Computed values

When Al substituting for Si at the coincidence interface of tetragonal WSi2(110) with Ta-terminated WC-type TaN(0001) (most stable site, one solute atom per 0.71 nm², matched at 4:9 surface cells, rotated by 0.2°, TaN strained by 3.1% and 2.3%) is calculated with r2SCAN meta-GGA (remark: an idealized interface, with no sites tried inside the TaN), the shortest Al-Si distance from the solute is 2.53 Å, the shortest Al-W distance from the solute is 2.64 Å, the shortest Al-Ta distance from the solute is 2.71 Å, the Bader charge of the Al solute is 1.89 e and the Voronoi volume of the Al solute is 14.8 Å³.